First-principles data

## TaVWN3 in Amm2, -1.2% uniaxial strain along [001]
PET-OMat-S (machine-learned potential) results
V/N: 10.0 Å³/atom

## LiGaAsCl in I212121, No. 24
PET-MAD-S 1.6+D3(BJ) (machine-learned potential) results
V/N: 22.2 Å³/atom